Simulation summary

compound, case, method, remark, smallest bond length between C of the adsorbate and Mo of the surface [Å], C–O bond distance in the adsorbate [Å]
CO on Mo(110) with 11.6 preadsorbed C atoms per nm², supercell area of 1.12 nm², rev-vdW-DF2, the surface itself rearranges; the layer rearranges into a lower form than its reference; the search may have missed a lower arrangement of the layer; may include a further rebuilding of the surface, 2.01, 1.17